WY2 (space group I4/mmm, #139) | PBEsol | E_form 0.49 eV atom⁻¹
Ge3Si2C3 (space group Fmm2) | r2SCAN | E_form 0.28 eV atom⁻¹
NbTiZrSb (space group I4/mmm, #139) | r²SCAN+D3(BJ)-ATM | E_form -0.41 eV atom⁻¹
Sn6CoPd (space group R-3, #148) | r2SCAN | E_form 0.06 eV atom⁻¹